Simulation summary

Compound & Case & Theory & Remark & Result \\
\hline
unsupported 8-cation-layer (101) slab cleaved from ferroelectric o-ZrO$_2$ (Pca21) & c as the polar axis, biaxial strain of -3%, no adsorbates, positive and negative faces defined by the unrelaxed slab's polarization & r2SCAN+rVV10 & not checked against measurements; the film left that phase as it relaxed, and what it became depends on the search & mean bond length in cation layer 7 (counted from the polarization's positive face) 2.112 Å; mean bond length in cation layer 8 (counted from the polarization's positive face) 2.093 Å \\
unsupported 8-cation-layer (101) slab cleaved from ferroelectric o-HfO$_2$ (Pca21) & polar direction c, O → 2 Cl exchanges at a density of 1 per 36 Å² per surface, face signs follow the as-cut polarization & r2SCAN+rVV10 & not checked against measurements; the film left that phase as it relaxed, and what it became depends on the search & mean bond length in cation layer 7 (counted from the polarization's positive face) 2.122 Å; mean bond length in cation layer 8 (counted from the polarization's positive face) 2.155 Å \\
M-phase (P21/c) Hf$_{0.5}$Zr$_{0.5}$O$_2$ (100) film with 7 layers of metal ions and vacuum on both sides & Hf/Zr/Hf/Zr plane sequence, bare faces & r2SCAN+rVV10 & not checked against measurements & mean bond length in cation layer 7 (counted from the face with the higher vacuum level) 2.050 Å \\
isolated slab of 10 cation layers cut parallel to the (010) plane of β-Ga$_2$O$_3$ (space group C2/m) & top and bottom surfaces each with 3 HCl added per 69 Å², Miller indices of the 12.2 × 3.0 × 5.8 Å cell & r2SCAN+rVV10 & not checked against measurements; sensitive to the arrangement of H & mean bond length in cation layer 7 (counted from the face with the higher vacuum level) 1.930 Å; mean bond length in cation layer 8 (counted from the face with the higher vacuum level) 1.930 Å; mean bond length in cation layer 9 (counted from the face with the higher vacuum level) 1.923 Å; mean bond length in cation layer 10 (counted from the face with the higher vacuum level) 1.966 Å \\
unsupported (11$\bar{2}$0) nanosheet of 10 cation layers taken from the wurtzite polymorph of GaN (P6_3mc) & with 3 adsorbed H$_2$O per face in a 29 Å² surface unit cell & r2SCAN+rVV10 & not checked against measurements; some molecules are loosely bound and turn easily; sensitive to the arrangement of H & mean bond length in cation layer 7 (counted from the face with the higher vacuum level) 1.947 Å; mean bond length in cation layer 8 (counted from the face with the higher vacuum level) 1.951 Å; mean bond length in cation layer 9 (counted from the face with the higher vacuum level) 1.934 Å; mean bond length in cation layer 10 (counted from the face with the higher vacuum level) 1.894 Å \\
freestanding (001)-oriented rutile TiO$_2$ (P42/mnm) film 10 cation layers thick & uncapped, biaxial strain: -2% & r2SCAN+rVV10 & not checked against measurements & mean bond length in cation layer 7 (counted from the face with the higher vacuum level) 1.925 Å; mean bond length in cation layer 8 (counted from the face with the higher vacuum level) 1.911 Å; mean bond length in cation layer 9 (counted from the face with the higher vacuum level) 1.912 Å; mean bond length in cation layer 10 (counted from the face with the higher vacuum level) 1.814 Å \\
unsupported (110) thin film of fluorite-structured CeO$_2$ (Fm-3m) with 8 cation layers & with 2 adsorbed HF per face in a 42 Å² surface unit cell & r2SCAN+rVV10 & not checked against measurements; sensitive to the arrangement of H & mean bond length in cation layer 7 (counted from the face with the higher vacuum level) 2.342 Å; mean bond length in cation layer 8 (counted from the face with the higher vacuum level) 2.288 Å \\